AlGa$_{2}$Au$_{3}$ in Pmmn, orthorhombic, (001) slab, 10.5 Å slab by PBEsol => surface energy σ 0.85 J m⁻²
Rh$_{2}$MgSi in Fm-3m, cubic, (110) slab, 8.4 Å slab by LDA (remark: doubtful: it includes the strain energy of another functional's geometry) => surface energy σ 1.73 J m⁻²
MgSe$_{2}$ in C2/m, monoclinic, (100) slab, 9.2 Å slab by r²SCAN (remark: doubtful) => surface energy σ 0.29 J m⁻²
Cu$_{2}$Ag$_{7}$ in C2/m, monoclinic, (100) slab, 13.0 Å slab by BEEF-vdW (remark: doubtful: it includes the strain energy of another functional's geometry) => surface energy σ 1.04 J m⁻²
MgHfAs2 in R-3m, (11-20) surface, 5.7 Å film by PBEsol => surface energy σ 1.38 J m⁻²
PdIrNb$_{2}$Si$_{2}$ in Pmc2$_{1}$, orthorhombic, (010) slab, 22.0 Å slab by r²SCAN => surface energy σ 2.82 J m⁻²
YFe2Ge2 in I4/mmm, (100) surface, 5.9 Å film by HISS (remark: doubtful: it includes the strain energy of another functional's geometry) => surface energy σ 0.76 J m⁻²
InZnScMg in F-43m, cubic, (110) slab, 21.6 Å slab by LDA (remark: doubtful: it includes the strain energy of another functional's geometry) => surface energy σ 1.21 J m⁻²
Zn$_{3}$AuSr in I4mm, tetragonal, (100) slab, 8.5 Å slab by vdW-DF3-opt1 (remark: doubtful: it includes the strain energy of another functional's geometry) => surface energy σ 0.95 J m⁻²
In$_{3}$Pt$_{2}$Ca$_{3}$ in P-62m, hexagonal, (10-10) slab, 6.4 Å slab by optB88-vdW (remark: doubtful: it includes the strain energy of another functional's geometry) => surface energy σ 0.95 J m⁻²
Y$_{2}$CaTe$_{3}$ in Immm, orthorhombic, (010) slab, 12.2 Å slab by PBEsol => surface energy σ 0.41 J m⁻²
In$_{4}$Pd$_{5}$Zr in P4/mmm, tetragonal, (101) slab, 13.0 Å slab by PET-MAD-S 1.6 (machine-learned potential) => surface energy σ 1.37 J m⁻²
PdCu2 in I4/mmm, (001) surface, 4.5 Å film by vdW-DF-cx (remark: doubtful: it includes the strain energy of another functional's geometry) => surface energy σ 2.21 J m⁻²
Ni$_{3}$Ba in R-3m, rhombohedral, (10-10) slab, 11.7 Å slab by PBEsol => surface energy σ 1.53 J m⁻²
CmCl3 in P63/m, (0001) surface, 4.1 Å film by HISS (remark: doubtful: it includes the strain energy of another functional's geometry) => surface energy σ 0.06 J m⁻²
CdTlSbCl$_{6}$ in P312, trigonal, (11-20) slab, 6.8 Å slab by PBEsol => surface energy σ 0.11 J m⁻²
Zr2IrPtSi2 in Pmn21, (100) surface, 5.8 Å film by HSE06 (remark: doubtful: it includes the strain energy of another functional's geometry) => surface energy σ 2.60 J m⁻²
Sc$_{4}$AsTe$_{3}$ in I4/mmm, tetragonal, (100) slab, 14.2 Å slab by vdW-DF3-opt2 (remark: doubtful: it includes the strain energy of another functional's geometry) => surface energy σ 0.57 J m⁻²
Mo$_{5}$Nb$_{6}$Ge in Immm, orthorhombic, (001) slab, 20.3 Å slab by HSE03 (remark: doubtful: it includes the strain energy of another functional's geometry) => surface energy σ 3.05 J m⁻²
TaHf$_{2}$VC$_{4}$ in R-3m, rhombohedral, (11-20) slab, 6.3 Å slab by PBEsol => surface energy σ 3.54 J m⁻²
AgAuZr$_{4}$ in P4/mmm, tetragonal, (110) slab, 9.2 Å slab by r²SCAN+rVV10+SOC (remark: doubtful: it includes the strain energy of another functional's geometry) => surface energy σ 2.04 J m⁻²
InRh$_{2}$Mg in Fm-3m, cubic, (110) slab, 4.4 Å slab by vdW-DF3-opt1 (remark: doubtful: it includes the strain energy of another functional's geometry) => surface energy σ 1.71 J m⁻²
Cr$_{4}$V$_{3}$ in R3m, rhombohedral, (11-20) slab, 8.1 Å slab by r²SCAN+rVV10 (remark: doubtful: it includes the strain energy of another functional's geometry) => surface energy σ 3.52 J m⁻²
AgMgRbTe$_{2}$ in I-4m2, tetragonal, (100) slab, 11.2 Å slab by SOGGA => surface energy σ 0.48 J m⁻²